Compound & Symmetry & System & Theory & Remark & Theoretical bandgap energy [eV] & measured \\
\hline
rhombohedral Ti1 Zn8 Zr3 & R3m & [0001] axis strained uniaxially by +1.5% & DFT-r2SCAN & - & 0.0 & - \\
cubic Ru3 Ta1 & Pm-3m & [110] axis strained uniaxially by +1% & DFT-r2SCAN & - & 0.0 & - \\
Bi1 S6 Sb3 & - & two-dimensional structure, uniaxial strain of +2% in the sheet plane, transverse to the shortest primitive vector, no Poisson relaxation & GLLB-SC & - & 3.0 & - \\
trigonal C1 Ge1 Pb1 S1 & P3m1 & (0001)-plane biaxial strain: -1% & PBE+D3 & doubtful: so small a gap may close between the k-points & 0.0 & - \\
PtHgIn & P3m1 & P3m1 order with 67% unlike pairs & optB88-vdW & - & 0.0 & - \\
monoclinic Nb1 Pt1 S4 & P2/m & - & AM05 & - & 0.0 & - \\
AlN & Fm-3m & at 3 GPa & PBE0+D3(BJ) & - & 6.9 & AlN (2H, P63mc) at ambient pressure: band gap 6.2 eV (direct) \\
cubic Al1 Mg1 & Fd-3m & - & WC & - & 0.0 & Al1 Mg1 (phase not stated): band gap 0 eV (metallic, no gap) \\
cubic Mo1 Ru1 Ta1 W1 & F-43m & under biaxial strain of +3% in the (001) plane, other dimensions fixed & AM05 & - & 0.0 & - \\
cubic Al1 B3 N4 & P-43m & +4.5% axial strain along [111] at fixed cross-section & DFT-PBE & - & 3.5 & - \\
Be3ZnO4 & I-42m & - & r²SCAN+D3(BJ) & - & 5.2 & - \\
Zr3TiN2 & Amm2 & - & PW91 & - & 0.0 & - \\
ScInO3 & R3c & -1% biaxial strain in the (0001) plane & DFT-PBEsol & - & 2.9 & - \\
Ga1 Se1 & - & two-dimensional structure & DFT-HSE06 & - & 2.7 & - \\
orthorhombic C2 Ge1 Re4 Si1 Y2 & Amm2 & at 6 GPa & DFT-PBEsol & - & 0.0 & - \\
monoclinic Al2 Ga1 In2 N5 & Cm & - & DFT (LDA) & - & 1.3 & - \\
trigonal B1 Ga2 N4 Sc1 & P3m1 & in the ScAl2BN4 lattice & DFT-HSE06 & - & 3.4 & - \\
tetragonal O4 Sc1 Ta1 & P-4m2 & - & DFT-HSE06 & - & 4.1 & - \\
Mo1 Re1 S4 & - & two-dimensional structure, in the ReMoSe4 lattice & DFT-PBEsol & - & 0.0 & - \\
tetragonal Cu3 P1 Te4 & I-42m & (100)-plane biaxial strain: +1% & WC & - & 0.0 & - \\
orthorhombic Si3 Sn1 & Pmn21 & shear strain of +5.4% between the [010] and [100] directions & DFT-HSE06 & - & 0.6 & - \\
ThGa2 & I41/amd & +0.8% biaxial strain in the (001) plane & HSEsol & - & 0.0 & unstrained ThGa2 (Cc type, tetragonal, I41/amd): band gap 0 eV (a metal, no gap) \\
orthorhombic In1 Nb1 O6 Pb2 & Amm2 & under biaxial strain of +2% in the (100) plane, other dimensions fixed & DFT-HSE06 & - & 3.7 & - \\
orthorhombic Hg1 P2 Sr2 & Ibam & - & PBE+D3 & - & 0.4 & - \\